Calculated properties

harmonic transition-state theory on optB88-vdW//rev-vdW-DF2 predicts that the reaction Ta(Cp)* + H* → Ta* + CpH* on Si-terminated TaSi2(10-12) (remark: the same calculation in rev-vdW-DF2 missed its lab check on barriers; the saddle is only one stage's, and another may be higher; DFT didn't follow the whole path) has a log10 of the forward rate constant in s⁻¹ at 200 °C, per site at unit coverages of -29.1, a log10 of the forward rate constant in s⁻¹ at 300 °C, per site at unit coverages of -21.9, a log10 of the forward rate constant in s⁻¹ at 400 °C, per site at unit coverages of -16.8 and a log10 of the reverse reaction rate per site in s⁻¹ at unit coverages and 300 °C of 0.8.
harmonic transition-state theory on rev-vdW-DF2 predicts that the elementary step O2* → 2O* on the Rh(111) surface (remark: this method missed its lab check on barriers) has a log10 of the forward rate constant in s⁻¹ at 200 °C of 12.3, a log10 of the forward rate constant in s⁻¹ at 300 °C of 12.4, a log10 of the forward rate constant in s⁻¹ at 400 °C of 12.5, a log10 of the reverse reaction rate per site in s⁻¹ at unit coverages and 300 °C of -11.0 and a log10 of the reactive sticking probability at 300 °C of 0.0.
harmonic transition-state theory on optB88-vdW//rev-vdW-DF2 predicts that CH2CHCCH* ⟶ CH2CHCC* + H* at the Si-terminated (011) facet of PtSi (lattice constants b < a < c) (remark: the same calculation in rev-vdW-DF2 missed its lab check on barriers) has a log10 of the forward rate constant in s⁻¹ at 200 °C of -7.1, a log10 of the forward rate constant in s⁻¹ at 300 °C of -3.6, a log10 of the forward rate constant in s⁻¹ at 400 °C of -1.1 and a log10 of the reactive sticking probability at 300 °C of 0.0.
harmonic transition-state theory on rev-vdW-DF2 predicts that the reaction CH2CO* + O* → CHCO* + OH* on the Mo(110) surface (remark: this method missed its lab check on barriers) has a log10 of the forward rate constant in s⁻¹ at 200 °C, per site at unit coverages of -0.5, a log10 of the forward rate constant in s⁻¹ at 300 °C, per site at unit coverages of 1.9, a log10 of the forward rate constant in s⁻¹ at 400 °C, per site at unit coverages of 3.7 and a log10 of the reverse reaction rate per site in s⁻¹ at unit coverages and 300 °C of 6.2.
harmonic transition-state theory on rev-vdW-DF2 gives the elementary step MoO2Br* + * → MoOBr* + O* on Mo3Si(110) with Si termination (remark: this method missed its lab check on barriers) a log10 of the forward rate constant in s⁻¹ at 200 °C of 4.8, a log10 of the forward rate constant in s⁻¹ at 300 °C of 6.2, a log10 of the forward rate constant in s⁻¹ at 400 °C of 7.3 and a log10 of the reverse reaction rate per site in s⁻¹ at unit coverages and 300 °C of 7.3.
harmonic transition-state theory on optB88-vdW//rev-vdW-DF2 gives the reaction H2* + Br* → HBr* + H* on Al-terminated Al3Ti(110) (remark: the same calculation in rev-vdW-DF2 missed its lab check on barriers; DFT didn't follow the whole path) a log10 of the forward rate constant in s⁻¹ at 200 °C, per site at unit coverages of -4.4, a log10 of the forward rate constant in s⁻¹ at 300 °C, per site at unit coverages of -2.0, a log10 of the forward rate constant in s⁻¹ at 400 °C, per site at unit coverages of -0.3 and a log10 of the reverse reaction rate per site in s⁻¹ at unit coverages and 300 °C of 11.3.
harmonic transition-state theory on optB88-vdW//rev-vdW-DF2 predicts that the reaction between surface-bound NH3 and one fluorine adatom that leaves NH2 and HF adsorbed on the Si-terminated (10-11) face of hexagonal MoSi2 (remark: the same calculation in rev-vdW-DF2 missed its lab check on barriers) has a log10 of the forward rate constant in s⁻¹ at 200 °C, per site at unit coverages of 0.4, a log10 of the forward rate constant in s⁻¹ at 300 °C, per site at unit coverages of 2.5, a log10 of the forward rate constant in s⁻¹ at 400 °C, per site at unit coverages of 4.0 and a log10 of the reverse reaction rate per site in s⁻¹ at unit coverages and 300 °C of 7.0.
harmonic transition-state theory on optB88-vdW//rev-vdW-DF2 predicts that the elementary step CH3CH2CH2* + * → CH3CHCH2* + H* on CoSi2(111) with Si termination (remark: the same calculation in rev-vdW-DF2 missed its lab check on barriers) has a log10 of the forward rate constant in s⁻¹ at 200 °C of 1.3, a log10 of the forward rate constant in s⁻¹ at 300 °C of 3.3, a log10 of the forward rate constant in s⁻¹ at 400 °C of 4.7 and a log10 of the reverse reaction rate per site in s⁻¹ at unit coverages and 300 °C of 9.2.
harmonic transition-state theory on r2SCAN+rVV10//rev-vdW-DF2 predicts that CH3CHCH2(a) → CH3CHCH(a) + H(a) on HfN(100)-Hf/N (remark: the same calculation in rev-vdW-DF2 missed its lab check on barriers; the program warned about an electronic state) has a log10 of the forward rate constant in s⁻¹ at 200 °C of 3.0, a log10 of the forward rate constant in s⁻¹ at 300 °C of 4.9, a log10 of the forward rate constant in s⁻¹ at 400 °C of 6.2, a log10 of the reverse reaction rate per site in s⁻¹ at unit coverages and 300 °C of 4.7 and a log10 of the reactive sticking probability at 300 °C of -0.3.
harmonic transition-state theory on RPBE//rev-vdW-DF2 gives loss of a C atom from CCHCHCHCC* to the Ru(0001) surface, leaving CCHCHCHC* + C* a log10 of the forward rate constant in s⁻¹ at 200 °C of 6.6, a log10 of the forward rate constant in s⁻¹ at 300 °C of 7.8, a log10 of the forward rate constant in s⁻¹ at 400 °C of 8.6 and a log10 of the reverse reaction rate per site in s⁻¹ at unit coverages and 300 °C of 1.7.
harmonic transition-state theory on r2SCAN+rVV10//rev-vdW-DF2 gives AlClI2(a) → AlI2(a) + Cl(a) on NiAl(110)-Al/Ni (remark: the same calculation in rev-vdW-DF2 missed its lab check on barriers; a pose with a barely broken bond is lower) a log10 of the forward rate constant in s⁻¹ at 200 °C of 7.9, a log10 of the forward rate constant in s⁻¹ at 300 °C of 8.8 and a log10 of the forward rate constant in s⁻¹ at 400 °C of 9.4.
harmonic transition-state theory on r2SCAN+rVV10//rev-vdW-DF2 predicts that the surface reaction SiF2* → SiF* + F* on the Si-terminated MnP-type RhSi(011) surface (axes b < a < c) (remark: the same calculation in rev-vdW-DF2 missed its lab check on barriers) has a log10 of the forward rate constant in s⁻¹ at 200 °C of 6.5, a log10 of the forward rate constant in s⁻¹ at 300 °C of 7.6, a log10 of the forward rate constant in s⁻¹ at 400 °C of 8.3, a log10 of the reverse reaction rate per site in s⁻¹ at unit coverages and 300 °C of 9.0 and a log10 of the reactive sticking probability at 300 °C of 0.0.
harmonic transition-state theory on r2SCAN+rVV10//rev-vdW-DF2 predicts that CH3CH* → CH3* + CH* on Si-terminated NbSi2(10-12) (remark: the same calculation in rev-vdW-DF2 missed its lab check on barriers) has a log10 of the forward rate constant in s⁻¹ at 200 °C of -7.2, a log10 of the forward rate constant in s⁻¹ at 300 °C of -3.7, a log10 of the forward rate constant in s⁻¹ at 400 °C of -1.1 and a log10 of the reverse reaction rate per site in s⁻¹ at unit coverages and 300 °C of -9.2.
harmonic transition-state theory on optB88-vdW//rev-vdW-DF2 gives CNC(CH2)NC* dissociation into CH2CNC* and CN* on Co(0001) (remark: the same calculation in rev-vdW-DF2 missed its lab check on barriers) a log10 of the forward rate constant in s⁻¹ at 200 °C of -0.6, a log10 of the forward rate constant in s⁻¹ at 300 °C of 1.6, a log10 of the forward rate constant in s⁻¹ at 400 °C of 3.2 and a log10 of the reverse reaction rate per site in s⁻¹ at unit coverages and 300 °C of 4.5.
harmonic transition-state theory on RPBE//rev-vdW-DF2 gives the reaction CHC* → C2* + H* on Ir(211) a log10 of the forward rate constant in s⁻¹ at 200 °C of 2.4, a log10 of the forward rate constant in s⁻¹ at 300 °C of 4.3, a log10 of the forward rate constant in s⁻¹ at 400 °C of 5.6 and a log10 of the reverse reaction rate per site in s⁻¹ at unit coverages and 300 °C of 5.4.
harmonic transition-state theory on rev-vdW-DF2 predicts that the reaction (Cp)* → cyclo[CCHCHCHCH]* + H* on Ni/Si-terminated NiSi(111) precovered with 13.0 Si per nm² (1.16 nm² cell) (remark: this method missed its lab check on clean surfaces' barriers) has a log10 of the forward rate constant in s⁻¹ at 200 °C of 2.0, a log10 of the forward rate constant in s⁻¹ at 300 °C of 4.3, a log10 of the forward rate constant in s⁻¹ at 400 °C of 6.0 and a log10 of the reverse reaction rate per site in s⁻¹ at unit coverages and 300 °C of 1.4.
harmonic transition-state theory on optB88-vdW//rev-vdW-DF2 predicts that Co(CH2CHCH2)(a) → Co(CH2CHCH)(a) + H(a) on CoAl(110)-Al/Co (remark: the same calculation in rev-vdW-DF2 missed its lab check on barriers; the program warned about an electronic state) has a log10 of the forward rate constant in s⁻¹ at 200 °C of 7.8, a log10 of the forward rate constant in s⁻¹ at 300 °C of 8.7 and a log10 of the forward rate constant in s⁻¹ at 400 °C of 9.2.
harmonic transition-state theory on optB88-vdW//rev-vdW-DF2 predicts that CH3CC* → CH2CC* + H* on C49 TiSi2(021) (Si-terminated, a < c < b setting) (remark: the same calculation in rev-vdW-DF2 missed its lab check on barriers) has a log10 of the forward rate constant in s⁻¹ at 200 °C of 1.6, a log10 of the forward rate constant in s⁻¹ at 300 °C of 3.5, a log10 of the forward rate constant in s⁻¹ at 400 °C of 4.8 and a log10 of the reverse reaction rate per site in s⁻¹ at unit coverages and 300 °C of 4.5.
harmonic transition-state theory on r2SCAN+rVV10//rev-vdW-DF2 gives the reaction NH* → H* + N* on Al/Rh-terminated RhAl(110) (remark: the same calculation in rev-vdW-DF2 missed its lab check on barriers) a log10 of the forward rate constant in s⁻¹ at 200 °C of -4.9, a log10 of the forward rate constant in s⁻¹ at 300 °C of -1.8, a log10 of the forward rate constant in s⁻¹ at 400 °C of 0.5 and a log10 of the reverse reaction rate per site in s⁻¹ at unit coverages and 300 °C of 2.5.
harmonic transition-state theory on RPBE//rev-vdW-DF2 gives the reaction Si2H6* + Cl* → SiH3SiH2* + HCl* on Sc/Si-terminated ScSi(010) (axes c < a < b) (remark: the program warned about an electronic state; a reactant or product has no intact minimum) a log10 of the forward rate constant in s⁻¹ at 200 °C, per site at unit coverages of -15.4, a log10 of the forward rate constant in s⁻¹ at 300 °C, per site at unit coverages of -10.3 and a log10 of the forward rate constant in s⁻¹ at 400 °C, per site at unit coverages of -6.8.
harmonic transition-state theory on optB88-vdW//rev-vdW-DF2 gives the reaction Al(CH3CH(CH2)CH3)2(acac)* → Al(CH3CH(CH2)CH3)2* + acac* on Al/Ir-terminated IrAl(110) (acac: acetylacetonate) (remark: the same calculation in rev-vdW-DF2 missed its lab check on barriers; an earlier saddle may be higher; no saddle, and the path may rise further) a log10 of the forward rate constant in s⁻¹ at 200 °C of 7.9, a log10 of the forward rate constant in s⁻¹ at 300 °C of 8.7, a log10 of the forward rate constant in s⁻¹ at 400 °C of 9.3, a log10 of the reverse reaction rate per site in s⁻¹ at unit coverages and 300 °C of 9.3 and a log10 of the reactive sticking probability at 300 °C of 0.0.
harmonic transition-state theory on RPBE//rev-vdW-DF2 predicts that Ta(CO)* → Ta* + CO* on the Al-terminated (110) surface of Al3Ta has a log10 of the forward rate constant in s⁻¹ at 200 °C of -1.3, a log10 of the forward rate constant in s⁻¹ at 300 °C of 1.4, a log10 of the forward rate constant in s⁻¹ at 400 °C of 3.3 and a log10 of the reverse reaction rate per site in s⁻¹ at unit coverages and 300 °C of 10.9.
harmonic transition-state theory on optB88-vdW//rev-vdW-DF2 predicts that the reaction CF3CCHC(CF3)O* → CF3CCHC(CF2)O* + F* on Al-terminated θ-CuAl2(001) (remark: the same calculation in rev-vdW-DF2 missed its lab check on barriers; the surface itself rearranges) has a log10 of the forward rate constant in s⁻¹ at 200 °C of 9.4, a log10 of the forward rate constant in s⁻¹ at 300 °C of 10.1 and a log10 of the forward rate constant in s⁻¹ at 400 °C of 10.6.
harmonic transition-state theory on RPBE//rev-vdW-DF2 predicts that cyclo[CH(CH2CH3)CH2CH2CH2CH2]* → cyclo[C(CH2CH3)CH2CH2CH2CH2]* + H* on Si-terminated IrSi(011) (b < a < c) (remark: the reactant is unbound in this method, so this means little) has a log10 of the forward rate constant in s⁻¹ at 200 °C of -3.0, a log10 of the forward rate constant in s⁻¹ at 300 °C of -0.4 and a log10 of the forward rate constant in s⁻¹ at 400 °C of 1.5.
harmonic transition-state theory on r2SCAN+rVV10//rev-vdW-DF2 predicts that the reaction RuH2(PF3)4* + H* → RuH(PF3)4* + H2* on Al-terminated RuAl(100) (remark: the same calculation in rev-vdW-DF2 missed its lab check on barriers) has a log10 of the forward rate constant in s⁻¹ at 200 °C, per site at unit coverages of 12.2, a log10 of the forward rate constant in s⁻¹ at 300 °C, per site at unit coverages of 12.2, a log10 of the forward rate constant in s⁻¹ at 400 °C, per site at unit coverages of 12.2 and a log10 of the reverse reaction rate per site in s⁻¹ at unit coverages and 300 °C of 2.7.
harmonic transition-state theory on optB88-vdW//rev-vdW-DF2 predicts that the chlorination of AlH(CH3)2* to AlH(CH3)2Cl* by adsorbed scandocene chloride leaving Cp2Sc* on the Al/Sc-terminated (111) face of Al3Sc (remark: the same calculation in rev-vdW-DF2 missed its lab check on barriers; the path may rise further; only an estimate, as no saddle converged; further bonds break past the saddle) has a log10 of the forward rate constant in s⁻¹ at 200 °C, per site at unit coverages of 5.9, a log10 of the forward rate constant in s⁻¹ at 300 °C, per site at unit coverages of 7.1, a log10 of the forward rate constant in s⁻¹ at 400 °C, per site at unit coverages of 8.0 and a log10 of the reverse reaction rate per site in s⁻¹ at unit coverages and 300 °C of 8.2.
harmonic transition-state theory on r2SCAN+rVV10//rev-vdW-DF2 gives the dissociation of Ti(CH3CH(CH2)CH3)Br3* into TiBr3* and CH3CH(CH2)CH3* on Al-terminated γ-TiAl(110) (remark: the same calculation in rev-vdW-DF2 missed its lab check on barriers; the slab's lower magnetic state isn't used) a log10 of the forward rate constant in s⁻¹ at 200 °C of 8.1, a log10 of the forward rate constant in s⁻¹ at 300 °C of 8.9 and a log10 of the forward rate constant in s⁻¹ at 400 °C of 9.5.
harmonic transition-state theory on rev-vdW-DF2 gives the reaction SiCl2F2* → SiCl2F* + F* on Ru/Si-terminated CsCl-type RuSi(110) (remark: this method missed its lab check on barriers; DFT didn't follow the whole path) a log10 of the forward rate constant in s⁻¹ at 200 °C of 3.5, a log10 of the forward rate constant in s⁻¹ at 300 °C of 5.0, a log10 of the forward rate constant in s⁻¹ at 400 °C of 6.1, a log10 of the reverse reaction rate per site in s⁻¹ at unit coverages and 300 °C of 0.1 and a log10 of the reactive sticking probability at 300 °C of -8.5.
harmonic transition-state theory on RPBE//rev-vdW-DF2 predicts that the reaction Co(acac)* → Co* + acac* on Co/Si-terminated CoSi(100) (acac: acetylacetonate) (remark: the saddle has no imaginary mode on a rigid slab; the barrier may be too low, as DFT didn't follow the whole path; a much lower path may exist) has a log10 of the forward rate constant in s⁻¹ at 200 °C of 3.8, a log10 of the forward rate constant in s⁻¹ at 300 °C of 5.7, a log10 of the forward rate constant in s⁻¹ at 400 °C of 7.1 and a log10 of the reverse reaction rate per site in s⁻¹ at unit coverages and 300 °C of 9.6.
harmonic transition-state theory on RPBE//rev-vdW-DF2 gives the elementary step Ta(CH3O)3(NH2)(ad) → Ta(CH3O)3(ad) + NH2(ad) on ε-TaN(10-11) terminated by N atoms a log10 of the forward rate constant in s⁻¹ at 200 °C of 7.1, a log10 of the forward rate constant in s⁻¹ at 300 °C of 8.5, a log10 of the forward rate constant in s⁻¹ at 400 °C of 9.5 and a log10 of the reverse reaction rate per site in s⁻¹ at unit coverages and 300 °C of 5.0.